Calculations on BaPd8P2 (space group C2/m, monoclinic) with r²SCAN yield a lattice constant a of 11.94 Å, a lattice constant b of 4.072 Å, a lattice constant c of 9.630 Å, a density of 9.486 g/cm³, a mean distance to the nearest neighbour of 2.417 Å and a β of the conventional cell of 128.2 °.